Calculated properties

We ran r²SCAN+rVV10 on the reaction GeH3SiH3(g) → GeH2SiH3* + H* (dissociative adsorption) at the two atoms of one dimer (bare Ge and bare Ge) on adsorbate-free Ge(001)-(2×1) (2.56 nm² simulation cell) and found that its Ge-Ge distance at the transition state (a bond that the reaction forms) is 2.93 Å, its H-Ge distance at the transition state (a bond that the reaction forms) is 1.66 Å, its Ge-H distance at the transition state (a bond that the reaction breaks) is 1.87 Å and its lower bound on the transition state's imaginary frequency is 245 cm-1.